First-principles data

monoclinic Na2DyTcO6 (#14) by r²SCAN -> bulk modulus 97 GPa
LTT La2NiO4 by r²SCAN -> bulk modulus 136 GPa
monoclinic Pm8Al3N6 (#10) by r²SCAN -> bulk modulus 112 GPa
YThN2 (R-3m) by r2SCAN+rVV10 -> bulk modulus 175 GPa
monoclinic Ca2BeZn3P4 (#11) by r²SCAN -> bulk modulus 77 GPa
trigonal TmCu3I3Cl3 (#162) by r²SCAN -> bulk modulus 13 GPa
monoclinic PbTa2N2Cl6 (#12) by r2SCAN+rVV10 -> bulk modulus 31 GPa
orthorhombic La2ZrTe4Se (#62) by r2SCAN+rVV10 -> bulk modulus 61 GPa
monoclinic SrCa3SiTe2 (#5) by r2SCAN+rVV10 -> bulk modulus 38 GPa
tetragonal Mn5GeB2 (#140) by r²SCAN -> bulk modulus 126 GPa
monoclinic Ga3Sb17 (#8) by r2SCAN+rVV10 -> bulk modulus 44 GPa
orthorhombic Ga3AlN4 (#36) by r2SCAN+rVV10 -> bulk modulus 204 GPa